With r²SCAN+U+rVV10, we obtain for CCu$_{3}$F$_{2}$O$_{12}$Si$_{4}$ (space group No. 2) a volume of 12 Å^3/atom. With r2SCAN, we obtain for calcium lanthanum nitride (Ca$_{3}$La$_{2}$N$_{4}$) (space group No. 12) a volume of 18 Å^3/atom. With r2SCAN, we obtain for tantalum oxide (Ta$_{3}$O$_{2}$) (space group No. 123) a volume of 14 Å^3/atom. Calculations on scandium indium selenide (ScIn$_{3}$Se$_{6}$) (space group No. 12) with r²SCAN+rVV10 yield a volume of 25 Å^3/atom. With r2SCAN, we obtain for strontium manganese platinum telluride (SrMn$_{2}$PtTe$_{6}$) (space group No. 6) a volume of 30 Å^3/atom. With r2SCAN, we obtain for barium zirconium tungsten nitride (BaZrWN$_{4}$) (space group No. 148) a volume of 18 Å^3/atom. With PBEsol, we obtain for calcium manganese carbide (CaMn$_{4}$C$_{3}$) (space group No. 123) a volume of 11 Å^3/atom. With r²SCAN+rVV10, we obtain for lanthanum nickel telluride (La$_{2}$Ni$_{2}$Te$_{5}$) (space group No. 5) a volume of 27 Å^3/atom. With r2SCAN, we obtain for ordered Hg$_{0.5}$Zn$_{0.5}$As (space group No. 84) a volume of 27 Å^3/atom. Calculations on gallium tungsten nitride (Ga$_{2}$WN$_{4}$) (space group No. 148) (spin-paired calculation) with r2SCAN yield a volume of 14 Å^3/atom. With r2SCAN, we obtain for aluminum germanide (Al$_{4}$Ge$_{3}$) (space group No. 38) a volume of 19 Å^3/atom. Calculations on Mn$_{4}$Fe$_{5}$ intermetallic (space group No. 129) with r2SCAN yield a volume of 13 Å^3/atom.